Computed values

When GeSi₁₃ (R3m) is calculated with GGA-PBEsol, the mh* (harmonic average over directions) is 0.210 m0. We ran GLLB-SC on MgSeSnTe (P3m1) (fixed PbMgSeTe cell) and found that its electron effective mass m* is 0.41 m0.